Calculated properties

DFT-r2SCAN run on Fe3CoAgCa3O12 in R3 finished: net moment = 0.67 μB per atom